Calculated properties

Within RPBE//rev-vdW-DF2, MoF₆ adsorbed on Mo(321) already carrying 10.8 H adatoms per square nanometre (cell cross-section 1.11 nm^2) (remark: the same calculation in rev-vdW-DF2 missed its lab check on clean surfaces; an adsorbed state may be short-lived; a ligand has nearly left the adsorbed molecule) is found to have a ΔE_ads (negative for stable adsorption) of -1.02 eV.

Within ωB97M-V//r2SCAN+rVV10, AlMe2Cl adsorbed on α-cristobalite SiO2(101) with 4.9 single silanols per nm² (0.61 intact molecules per nm²) (remark: the same calculation in r2SCAN+rVV10 missed its lab check; counts from the monomer, though the vapour can be largely dimers) is found to have a binding energy to the surface (negative if bound) of -1.39 eV.

MeSO3H adsorbed on bare Ru(0001) (coverage 0.99 per nm², intact) was studied in rev-vdW-DF2 (remark: the same calculation in r2SCAN+rVV10 missed its lab check; at best metastable, as a reacted form is lower in r2SCAN+rVV10), where its binding energy to the surface (negative if bound) equals -0.88 eV.

Within ωB97M-V//r2SCAN+rVV10, benzaldehyde adsorbed on β-Si3N4(0001) with 6.0 F and 6.0 NH per nm² (0.67 intact molecules per nm²) (remark: not checked against measurements) is found to have a binding energy to the surface (negative if bound) of -0.63 eV.

Within RPBE, atomic sulfur on the bare TiN(100) surface (surface concentration 0.86E14 cm-2) (remark: the same calculation in r2SCAN+rVV10 missed its lab check; a bond of the surface opens) is found to have a binding energy to the surface (negative if bound) of -3.70 eV.

Within RPBE-D3//r2SCAN+rVV10, EtI adsorbed on hydroxylated α-Al2O3(0001), with 15.3 bridging OH per nm² (0.73 intact molecules per nm²) (remark: not checked against measurements) is found to have a binding energy to the surface (negative if bound) of -0.57 eV.

atomic H on bare m-ZrO₂ (001) (surface concentration 0.93E14 cm-2) was studied in HSE06-D3//r2SCAN+rVV10 (remark: not checked against measurements; the surface is metastable, as it has a lower form), where its binding energy to the surface (negative if bound) equals -1.73 eV and its E_ads (vs. ½ H₂) equals 0.53 eV.

Within r2SCAN+rVV10, BH₃ on clean Si(100)-p(2×2) with buckled dimers (0.85 intact molecules per nm²) (remark: this method missed its lab check; partly dissociated, with a bond stretched by over 18%; counts from the monomer, though the vapour can be largely dimers) is found to have a binding energy to the surface (negative if bound) of -2.19 eV.

Hf(NEtMe)4 adsorbed on bare Ir(111) (0.63 intact molecules per nm²) was studied in r2SCAN+rVV10 (remark: this method missed its lab check), where its binding energy to the surface (negative if bound) equals -3.76 eV.

Within HSE06-D3//r2SCAN+rVV10, CoCp2 adsorbed on bare anatase TiO2(101) (coverage 0.86 per nm², intact) (remark: not checked against measurements; the program warned about an electronic state; the gap nearly closes, so it's sensitive to the cell and method) is found to have a binding energy to the surface (negative if bound) of -0.83 eV.

SF₄ adsorbate on a clean CoSi₂(111) substrate ending in a Si/Co/Si trilayer (0.91 intact molecules per nm²) was studied in vdW-DF2 (remark: not checked against measurements; at best metastable, as a reacted form is lower in r2SCAN+rVV10), where its binding energy to the surface (negative if bound) equals -0.28 eV.

Within r2SCAN+rVV10, acetic acid adsorbed on fluorinated bixbyite In2O3(111), with 3.4 bridging F per nm² (0.56 intact molecules per nm²) (remark: not checked against measurements) is found to have a binding energy to the surface (negative if bound) of -1.59 eV.